Calculated properties

With optB88-vdW//r2SCAN+rVV10, we obtain for the reaction [C4H9S]* + ZrCl4 → Cl* + [C4H9S]ZrCl3 at a full inhibitor layer of butanethiol (bound by BuSH + OH* → C4H9S* + H2O; 3.3 per nm²), less one molecule per cell, on amorphous HfO$_{2}$ with 6.7 OH/nm² (1.19 nm² cell) (remark: not checked against measurements; from a constrained structure, not a true saddle; one patch of a glass that a learned potential made) a transition-state energy (relative to the separated reactants) of -1.12 eV and an activation barrier (from the adsorbed state) of 0.60 eV.

With rev-vdW-DF2//r2SCAN+rVV10, we obtain for the reaction [CH3O]* + Mo(CO)6 → [CH3O]Mo(CO)5* + CO at a full inhibitor layer of trimethoxy(propyl)silane (bound by Si(nPr)(OMe)3 → SiC5H13O2* + CH3O*; 1.7 per nm²), less one molecule per cell, on bare TiN(100) (1.78 nm² cell) (remark: not checked against measurements; other bonds change too) a reaction energy (from the separated reactants to the adsorbed products) of -1.10 eV and a reaction energy (from the separated reactants to the separated products) of -0.04 eV.